compound & symmetry & system & theory & net spin on the atom (in its Voronoi cell) [electrons] \\
\hline
C & Fd-3m & Be on C's site, charge -1, spin 1/2, about C3v symmetry, nucleus: C with 4 C at 1.50 to 1.55 Å, 1.5 Å from the atom with the most spin, mean of 3 alike & r2SCAN on HSE06 geometries & 0.005 \\